Within HSE, Al on Hf's site next to interstitial H in HfO2 (space group Pca21) (charge -1, spin 1/2, about C1 symmetry, nucleus: Hf with 7 O at 2.03 to 2.27 Å, 5.91 Å from the atom with the most spin) (remark: hardly checked against measurements for such a metal; this charge is never the stable one; the electron may be partly the host's own; the orbital term is left out, and may be large; the isotropic part lacks core polarization) is found to have a ¹⁷⁷Hf principal hyperfine coupling constant (smallest in magnitude) of 12.7 MHz, a ¹⁷⁷Hf principal hyperfine coupling constant (middle by magnitude) of 13.1 MHz and a ¹⁷⁷Hf HFC principal value Aii (greatest in magnitude) of 14.0 MHz.
Within r2SCAN+rVV10, the band of the Si-O stretch of O bonded to Mo and Si (mixed with the Mo-O stretch of O bonded to Mo and Si; one mode per cell) at the reacting site after the step O-MoOCl3* + H2S → O-MoOCl2(SH)* + HCl (earlier: MoOCl4 binds at O-H and loses Cl as HCl) on α-cristobalite SiO2(101) surface with 4.9 single silanol groups per nm² (cell area 1.6 nm²) (remark: the product may have lower forms) is found to have a mean bond distance of the stretching bonds of 1.653 angstrom, a Cartesian interatomic force constant along the bond of 16.6 eV/Å² and a proportion of the band due to the named motion of 56 %.